When tetragonal Sr2MnHfO6 (space group I4/m, no. 87) (temperature: 300) is calculated with HSE06, the Γ_4ph/Γ_total of heat-carrying modes (300 K, BTE, HSE06) is 16.4 % and the HSE06 BTE mean free path Λ50 at 50% thermal conductivity accumulation at 300 K is 2.6 nm. We ran r²SCAN on tetragonal Zn5OS4 (space group I-4m2, no. 119) and found that its formation energy is -1.1 eV per atom. When trigonal Ca3Al4Si6(10-11) surface (space group P-3m1, no. 164) is calculated with r²SCAN, the work function Φ is 3.2 eV. We ran r2SCAN with independent particles and HSE06's gap on monoclinic Cu2CdSiTe2S2 (space group C2, no. 5) (gap: HSE06, wavelength: 589, thickness: 500) and found that its polarization anisotropy of the absorption onset is 0.28 eV, its absorption coefficient at 589 nm is 3.05 per μm, its theoretical maximum solar cell efficiency for a film 500 nm thick is 25.3 % and its high-frequency dielectric constant ε∞ in the independent-particle approximation is 7.81. When trigonal CsSn6Te8 (space group P-3, no. 147) is calculated with r2SCAN+rVV10, the intraband plasma frequency for a-axis polarisation is 1.29 eV, the ħω_p,b is 1.29 eV, the plasma frequency along the c axis is 2.45 eV and the largest principal plasma frequency is 2.45 eV. When HoBr2F (space group P63/mmc) is calculated with BSE on r2SCAN, the F K-edge linear dichroism is 0.96 Mb and the redshift of the first fluorine K-edge peak from the conduction band onset by the Bethe-Salpeter equation is -0.1 eV. When tetragonal Na2InAlTe4 (space group I-42m, no. 121) is calculated with HSE06, the magnetization M is 0.0 μB/atom. When tetragonal Y2InGe2 (space group P4/mbm, no. 127) is calculated with r2SCAN, for the best-conducting or the mean polarisation (remark: above a zero of ε1 at 0.99 eV that is too damped to count), the Epl of the lowest plasmon mode (best-conducting or average polarization) is 14.62 eV. When monoclinic Y2O2(O2) (space group C2/m, no. 12) (temperature: 300, grain: 20) is calculated with Boltzmann equation in PET-MAD, on a structure that the potential relaxed and DFT didn't, the isotropic average of the lattice thermal conductivity κl at 300 K from MLP-based BTE calculations is 17.18 W/m-K, the κL along the highest-κL direction (BTE, MLIP, 300 K) is 18.77 W/m-K, the smallest eigenvalue of κ_lat (ML potential, phonon BTE, T = 300 K) is 14.56 W/m-K, the ratio of maximum to minimum directional lattice thermal conductivity at 300 K from the Boltzmann transport equation with a machine learning interatomic potential is 1.29, the average lattice thermal conductivity without isotope scattering at 300 K from the Boltzmann transport equation with a machine-learned interatomic potential is 17.19 W/m-K and the mean frequency-normalised phonon linewidth at 300 K from MLIP-based Boltzmann transport is 1.19 %. We ran r²SCAN on Au3SnAs7 (space group P21/m) and found that its calculated energy gap is 0.0 eV. When orthorhombic Ca2Ga2O5 (space group Pbca, no. 61) is calculated with r²SCAN, the Λ50 at 300 K (phonon BTE, r2SCAN) is 35.3 nm and the fractional four-phonon contribution to the inverse lifetime of heat-carrying phonons at 300 K from Boltzmann transport theory at the r2SCAN level is 11.7 %. We ran perturbation theory (r2SCAN) on monoclinic (C5H5NBr)(BF4) (space group C2/c, no. 15) and found that its electronic dielectric constant supplied to AMSET is 2.3.